DFT results

| Compound | System | Functional | Remark | ¹⁷O quadrupolar coupling constant C_Q [MHz] |
|---|---|---|---|---|
| amorphous oxide of In and Zn in the atomic ratio 5:1 | O atom (bonded to 3 In and 1 Zn; to 4 In without the defect; 2.92 Å from the defect) at an O vacancy (charge +2; the missing O was bonded to 4 In; nearest metals In at 2.0 Å, In at 2.5 Å, In at 2.9 Å, In at 3.0 Å and Zn at 3.2 Å) | HSE06 on r2SCAN geometries | such values missed their lab check; a learned potential made the glass; includes a lasting rearrangement of the glass | -3.51 |